Crystal & System & Theory & Remark & Result \\
\hline
interstitial O in non-crystalline Ga-Zn oxide of metal ratio Ga:Zn = 2:1 & mean over sites & HSE06 (relaxed in HSE06) & a learned potential made the glass; not checked against measurements; a lower hop is often missed & lowest single-hop barrier (charge -2, the spare oxide ion moves on) 0.99 eV \\
reaction Ti(C6H6)2(g) + 2/3 Si3H8(g) → TiSi2(s) + C6H6(g) + 3 C2H2(g) + 8/3 H2(g) & - & ωB97M-V with measured sublimation enthalpies and rev-vdW-DF2's formation energy of the solid & this method missed its lab check & reaction enthalpy at 298 K 3.49 eV \\
gaseous HfS2 & name: hafnium disulfide & binary-encounter-Bethe (BEB) theory on G0W0 levels//ωB97X-D3(BJ) & not checked against measurements & electron-impact ionization rate coefficient (Maxwellian electrons, kT = 2 eV) 1.3e-15 m³/s; electron-impact ionization rate coefficient (Maxwellian electrons, kT = 3 eV) 8e-15 m³/s; electron-impact ionization rate coefficient (Maxwellian electrons, kT = 5 eV) 3.9e-14 m³/s; electron-impact ionization rate coefficient (Maxwellian electrons, kT = 10 eV) 1.5e-13 m³/s \\
Ru_Ni substitutional defect at the Σ5 (310)[001] symmetric tilt GB in NiSi2 (fluorite) & one solute atom per 0.92 nm² & RPBE & not checked against measurements; the fracture surfaces are metastable; the cut leaves faces that lie above the crystal's plain ones & Rice-Wang change in the work of separation per solute atom (negative if embrittling) (solute left where the cleavage finds it) 0.88 eV \\
amorphous In-Ga oxide (In:Ga = 1:5) & O atom (bonded to 1 In and 3 Ga; to 2 In and 2 Ga without the defect; 2.50 Å from the defect) at an O vacancy (charge +2; the missing O was bonded to 1 In and 2 Ga; nearest metals In at 2.3 Å, Ga at 2.5 Å, Ga at 2.9 Å, Ga at 3.1 Å and Ga at 3.3 Å) & r²SCAN & not checked against measurements; a learned potential made the glass; includes a lasting rearrangement of the glass; without the cell's charged background, about 0.2 eV higher per unit of positive charge; with the core hole its sign may differ & initial-state O 1s binding-energy shift (relative to its element's mean in the defect-free film) 0.34 eV; initial-state O 1s binding-energy shift (relative to the same atom without the defect) -0.15 eV \\
OH-covered Si(111), one OH per surface Si, after OH→F exchange of 5.2 groups per nm² & 1.15 nm² cell & rev-vdW-DF2//r2SCAN+rVV10 & r2SCAN+rVV10 missed its lab check on level shifts & shift of the vacuum level from the unmodified surface (against the potential deep in the slab) 1.28 eV \\
Ge(110) surface covered with adsorbed chlorine & reaction SiH4(g) + Cl* → SiH3* + HCl(g) (exchange with a surface group; the two bonds swap partners) at a surface Ge atom, 1.36 nm² cell & transition-state theory on r2SCAN+rVV10 & not checked against measurements; includes the strain of a crowded layer & log10 of the rate of crossing the barrier in s⁻¹ (from the gas at 1 Torr, per free site, 300 °C) -18.4; log10 of the rate of crossing the barrier in s⁻¹ (from the gas at 1 Torr, per free site, 400 °C) -15.3; log10 of the rate of crossing the barrier in s⁻¹ (from the gas at 1 Torr, per free site, 500 °C) -12.9; log10 of the rate constant of crossing the barrier in s⁻¹ (from the adsorbed state, 300 °C) -11.8 \\
m-ZrO2 & N at the O position neighboring Sc at the Zr position, charge -1, spin 1/2, on the O site with 4 Zr at a mean 2.21 Å, about C1 symmetry, nucleus: N with 3 Zr at 2.15 to 2.21 Å and 1 Sc at 2.56 Å, part of the defect and with the most spin & HSE & this charge is never the stable one & principal ¹⁴N hyperfine value (smallest in size) -19.8 MHz; principal ¹⁴N hyperfine value (middle in size) -20.3 MHz; principal ¹⁴N hyperfine value (largest in size) 86.7 MHz; core-polarization part of the isotropic ¹⁴N hyperfine coupling -36.4 MHz \\
Al(acac)Cl adsorbed on Al/Ru-terminated RuAl(110) & acac: acetylacetonate & RPBE//rev-vdW-DF2 & the same calculation in rev-vdW-DF2 missed its lab check & formation energy (against Al(s), CH4(g), H2O(g), HCl(g) and H2(g)) 3.28 eV \\
reaction Ru(Me-amd)2(CO)2* → Ru(Me-amd)2(CO)* + CO* on Ru(0001) precovered with 5.0 O per nm² & 1.59 nm² cell, Me-amd: N,N'-dimethylacetamidinate & rev-vdW-DF2 & this method missed its lab check on clean surfaces' barriers & activation barrier from the adsorbed reactant 0.46 eV; energy of the transition state relative to the gas-phase reactant -3.37 eV \\
m-HfO2 & Nb at the Hf position neighboring a F interstitial, in its lowest form at each charge & DD-r2SCAN & not checked against measurements & transition level above valence band (0/-1) 4.32 eV; pressure coefficient of the transition level's height above the valence band (0/-1) 19 meV/GPa; pressure coefficient of the transition level's depth below the conduction band (0/-1) -11 meV/GPa \\
splitting of the germanium–oxygen bond in GeH3-OH by an F⁻ ion in water & 3 further explicit waters, etchant at 1 mol/L, associative path & ωB97M-V/C-PCM//B3LYP-D4 & this method missed its lab check; no saddle was found, so a constrained structure stands in for it; in ωB97M-V/SMD it lies below a neighboring minimum, so is no barrier from that side; a structure keeps a stray imaginary mode & Gibbs energy of the second transition state relative to the separated reactants (Ge-O breaks and H transfer, 25 °C) 84.9 kJ/mol \\
the reaction CH2CH* + O* → CH2C* + OH* on Rh(100) & - & rev-vdW-DF2 & - & C-H distance in the transition state (breaking bond) 1.36 Å; H-O distance in the transition state (forming bond) 1.23 Å; magnitude of the transition state's imaginary frequency (rigid slab) 1418 cm-1; net Bader charge on the adsorbate in the transition state -0.82 e; zero-point correction to the forward barrier -0.07 eV \\
ferroelectric o-phase (Pca21) HfO2 (001) layer between two grounded Zr-terminated ZrB2 (0001) contacts & 8 cation planes thick, AlB2-type ZrB2 strained to fit the film, abrupt single-domain model, polarization counted from cubic fluorite & r2SCAN+rVV10 & not checked against measurements & out-of-plane electric field in the film (negative if it opposes the polarization) -3.7 MV/cm \\
gas-phase protolysis WH2Cp2 + HBr → WHCp2Br + H2 & - & ωB97M-V//ωB97X-D3(BJ) & - & Eckart tunneling factor at the highest transition state (100 °C) 1.3; Eckart tunneling factor at the highest transition state (200 °C) 1.2; Eckart tunneling factor at the highest transition state (300 °C) 1.1; Eckart tunneling factor at the highest transition state (400 °C) 1.1 \\
rock salt AlN with In on 4.17% of the cation sites and La on 4.17% of the cation sites & stress-free, one quasi-random Al44In2La2N48 cell & GGA-PBEsol & the same calculation in r2SCAN+rVV10 missed its lab check & energy relative to the wurtzite phase 337.8 meV per formula unit \\
amorphous oxide of Ga and Zn in the atomic ratio 1:2 & O atom (bonded to 2 Ga and 2 Zn; 2.92 Å from the defect) at an O vacancy holding one H (charge +1; as H on metal; the missing O was bonded to 1 Ga and 2 Zn; nearest metals Ga at 1.7 Å, Zn at 1.9 Å, Zn at 3.3 Å, Zn at 3.3 Å and Ga at 3.3 Å) & r²SCAN & not checked against measurements; a learned potential made the glass; without the cell's charged background, about 0.2 eV higher per unit of positive charge; with the core hole its sign may differ & initial-state O 1s binding-energy shift (relative to its element's mean in the defect-free film) 0.17 eV; initial-state O 1s binding-energy shift (relative to the same atom without the defect) 0.12 eV \\
otherwise H-covered AlN(0001) surface & reaction H2O(g) + C2H5* → OH* + C2H6(g) (exchange with a surface group; the molecule's H atom bonds to the surface group's C atom, and the rest of the molecule stays on the surface) at a surface Al atom, H on three top atoms in four, a neighbouring Al bears H, 1.00 nm² cell & r2SCAN+rVV10 & its k-points omit Γ, so the gap may be too wide; the surface rearranged as it relaxed & lowest unoccupied level of the slab (after the step, with any gaseous product gone, relative to vacuum) -3.53 eV \\
5-coordinated surface site of GaF3 (01-12) & reaction Ga* + 3 F* + 2 SiH4(g) → Ga vacancy + GaH2F(g) + 2 SiH3F(g) at a top Ga atom (originally bonded to 5 F), 2.01 nm² cell & r2SCAN+rVV10 & this method missed its lab check on which materials etch & overall reaction energy per atom removed 3.49 eV \\
an N dangling bond (backed by two Si) near the interface of Si3N4 on GaN(1-100) & 3.4 Å into the amorphous Si3N4 from interface 2 & HSE & one site in one model; this method missed its lab check & isotropic N-14 hyperfine coupling of the atom with the most spin (charge state 0) 28.3 MHz \\
aqueous WO2(OH)-OWO2OH + HF2⁻ reaction (W–O cleavage, WO3 cluster model) & 6 further explicit waters, etchant at 1 mol/L, a path on which the metal first binds the new group & ωB97M-V/C-PCM//B3LYP-D4 & this method missed its lab check; includes the metal's uptake of water; the metal may hold too few waters; forms with a further bridge, which can be much lower, were left out & Gibbs energy of the product complex relative to the separated reactants (25 °C) -122.7 kJ/mol \\
MgO & Na at the Mg position neighboring a Mg vacancy defect, charge -1, spin 1, about C2v symmetry, nucleus: Mg with 6 O at 2.02 to 2.16 Å, 2.02 Å from the atom with the most spin, mean of 2 alike & HSE & the isotropic part lacks core polarization & isotropic ²⁵Mg hyperfine coupling a 1.50 MHz; axial ²⁵Mg hyperfine coupling b (A∥ = a + 2b) -0.16 MHz \\
amorphous In-Ga-Zn oxide (In:Ga:Zn = 1:1:2) & Zn atom (bonded to 4 O; 3.86 Å from the defect) at interstitial H (charge -1; as H on metal; nearest metals Ga at 1.7 Å, Zn at 2.2 Å, In at 2.2 Å, Zn at 2.8 Å and In at 3.1 Å) & LAK on r2SCAN geometries & such values missed their lab check; a learned potential made the glass; usually not the lowest form at this charge & quadrupole coupling C_Q of ⁶⁷Zn 26.4 MHz \\
perovskite BaTiO3:Sr,Zr (1 Sr_Ba + 1 Zr_Ti per 8 f.u.) & one quasi-random cell, stress-free, space group R3m, pseudocubic axes a ≤ b ≤ c, single domain at 0 K and fixed strain & DFT-LDA & the same calculation in r2SCAN+rVV10 missed its lab check; the cell is polar, so this may be a frozen ferroelectric's response & lowest principal static permittivity 42.8; middle principal static permittivity 68.6; highest principal static permittivity 68.6 \\